First-principles data

| compound | symmetry | case | method | remark | result |
|---|---|---|---|---|---|
| cubic ordered AlSb₀.₁₂₅As₀.₈₇₅ | F4̄3m | molybdenum substitutional on aluminum (Mo_Al), ordered alloy, 16e, first shell of 3 As and 1 Sb at 2.49 Å on average, atoms exchanged with elemental reservoirs | hybrid DFT (HSE06) | a hybrid suits this metal reservoir poorly; not checked against measurements | formation energy with Fermi level in mid gap 2.99 eV; most stable charge with Fermi level in mid gap 1 e; formation energy with Fermi level at valence band top (charge +1) 2.16 eV; formation energy with Fermi level at valence band top (charge 0) 3.12 eV; formation energy with Fermi level at valence band top (charge -1) 4.75 eV |
| cubic ordered Ga₀.₈₇₅Al₀.₁₂₅As | F4̄3m | boron substitutional on arsenic (B_As), site 16e of an ordered alloy, 4 Ga neighbours, ⟨d⟩ = 2.46 Å, all Δμ = 0 (elemental references) | r²SCAN with HSE06 band edges | not checked against measurements | formation energy with Fermi level in mid gap 2.36 eV; most stable charge with Fermi level in mid gap -2 e |
| tetragonal ordered In₀.₅Al₀.₅P | P4̄m2 | chlorine substitutional on phosphorus (Cl_P), using elemental reference phases for the atomic chemical potentials | hybrid DFT (HSE06) | not checked against measurements | formation energy with Fermi level in mid gap 0.81 eV; most stable charge with Fermi level in mid gap 2 e; formation energy with Fermi level at valence band top (charge +2) -1.45 eV; formation energy with Fermi level at valence band top (charge 0) 1.10 eV |